| Compound | System | Functional | Share of the orbital emptied by vertical ionization that lies outside the free atoms' occupied shells [%] | Root-mean-square radius of the orbital emptied by vertical ionization [Å] |
|---|---|---|---|---|
| gaseous SiF(NMe2)2 | name: bis(dimethylamido)fluorosilicon | ωB97M-V//ωB97X-D3(BJ) | 5 | 1.8 |
| gaseous Si(NMe2)2(OH) | name: bis(dimethylamido)(hydroxo)silicon | ωB97M-V//ωB97X-D3(BJ) | 5 | 1.8 |
| gaseous Si(CF3)Cl | name: chloro(trifluoromethyl)silicon | ωB97M-V//ωB97X-D3(BJ) | 5 | 1.8 |